(112̄0)-oriented CsPtF₆ surface (R3̄m), 4.0 Å film by BLYP (remark: doubtful: it includes the strain energy of another functional's geometry) → surface energy γ 0.11 J/m^2
(112̄0)-oriented Hg₂Zn₃Te₅ surface (R3m), 6.6 Å film by HSE06 → surface energy γ 0.21 J/m^2
Ti2Co3Ge (P63/mmc), (10-10) surface, 12.5 Å film by LDA (remark: doubtful: it includes the strain energy of another functional's geometry) → surface energy γ 2.97 J/m^2
(101̄0)-oriented Sc₄Au₃Ge surface (R3̄m), 5.5 Å film by LDA (remark: doubtful: it includes the strain energy of another functional's geometry) → surface energy γ 1.59 J/m^2